Simulation summary

Q: What does scalar-relativistic PBE0 give for an isolated pair of neutral Ar and Hg atoms (lowest electronic state found, relative to the separate atoms) (remark: not checked against measurements)?
A: The interaction energy at a separation of 0.3 Å is 8338.0 eV, the interaction energy at a separation of 0.35 Å is 5620.2 eV, the interaction energy at a separation of 0.4 Å is 3899.3 eV, the interaction energy at a separation of 0.45 Å is 2767.8 eV, the interaction energy at a separation of 0.5 Å is 2014.6 eV and the interaction energy at a separation of 0.6 Å is 1141.3 eV.